Within r2SCAN+rVV10, Ti2ZrSnS8 (P2/m) (using the Hf2ZrSnS8 cell parameters) is found to have a calculated smallest direct gap of 0.612 eV.

Within DFT (PBEsol), layered perovskite Ca3Ti2O7 ((001)-plane biaxial strain: +0.75%) is found to have a volume of 11.9 Å³ per atom.